| Crystal | Symmetry | Case | Theory | Result |
|---|---|---|---|---|
| AgSn2Sb3 | Cc, no. 9 | interstitial C atom | r2SCAN+rVV10 | effective volume of one added carbon atom -1.3 Å^3; change in total magnetization of the cell upon insertion of one C atom 0.00 μB |
| HfGe2O6 | C2/c, no. 15 | - | HSE06 | heat of formation -2.3 eV atom⁻¹ |